At the DFT (PBE) level, ordered W$_{0.5}$Mo$_{0.5}$Te$_2$ (P$\bar{6}$m2, no. 187) shows an effective mass of electrons of 0.49 m_0. At the TPSS level, Ti2CN (R-3m) (+2% biaxial strain in the (0001) plane) shows a N(E) within ~0.2 eV of E$_F$ of 0.333 states/eV per atom and an average electron speed at the Fermi level of 5.846 10⁵ m/s.